Simulation summary

1. copper cadmium gallium sulfide CuCdGaS₃ (Cm), T = 300 K: r²SCAN 50% thermal conductivity accumulation frequency 35 cm^-1, 90% thermal conductivity accumulation frequency 67 cm^-1
2. BiMnSe₂Br (Pnma), T = 300 K: r2SCAN+rVV10 50% thermal conductivity accumulation frequency 29 cm^-1, 90% thermal conductivity accumulation frequency 111 cm^-1